ScTaO2 (scandium tantalum oxide) (R3m, No. 160) by r²SCAN -> heat of formation -2.2 eV atom⁻¹
Pt6Zn2N (platinum zinc nitride) (P4/mmm, No. 123) by HSE06 -> heat of formation -0.1 eV atom⁻¹
B3AlAsSb3 (P3m1) by HSE06 -> heat of formation 0.3 eV atom⁻¹
HfVCSi (Pmn2_1, No. 31) by PBEsol -> heat of formation -0.5 eV atom⁻¹
Zn2In2O5 (zinc indium oxide) (R3m, No. 160) by MACE-MPA-0 (machine-learned potential) -> heat of formation -1.6 eV atom⁻¹
Bi2AsSe2 (C2/m, No. 12) by r2SCAN+D4 (remark: doubtful: it includes the strain energy of another functional's geometry) -> heat of formation -0.3 eV atom⁻¹
HfCoGe (P4/nmm) by PBEsol -> heat of formation -0.7 eV atom⁻¹
ZrRuCuZn (Pmmm) by PBEsol -> heat of formation -0.2 eV atom⁻¹
MgRh2O6 (magnesium rhodium oxide) (P-31m, No. 162) by MS1 -> heat of formation -1.1 eV atom⁻¹
V2ZnN (vanadium zinc nitride) (P6_3/mmc, No. 194) by PBEsol -> heat of formation -0.8 eV atom⁻¹
Cs2NaAlBr6 (Fm-3m) by vdW-DF-cx (remark: doubtful: it includes the strain energy of another functional's geometry) -> heat of formation -1.8 eV atom⁻¹
Pt4Se3S (I-42m, No. 121) by r2SCAN+rVV10 (remark: doubtful: it includes the strain energy of another functional's geometry) -> heat of formation -0.4 eV atom⁻¹
Na3InCl6 (sodium indium chloride) (R-3, No. 148) by LDA (remark: doubtful: it includes the strain energy of another functional's geometry) -> heat of formation -1.7 eV atom⁻¹
SnPbCdO2Cl2 (Cm, No. 8) by BEEF-vdW -> heat of formation -1.3 eV atom⁻¹
intermetallic ScHfNi (P4/nmm, No. 129) by LDA (remark: doubtful: it includes the strain energy of another functional's geometry) -> heat of formation -0.3 eV atom⁻¹
HfTi2ZrN4 (hafnium titanium zirconium nitride) (P3m1, No. 156) by revTPSS -> heat of formation -1.7 eV atom⁻¹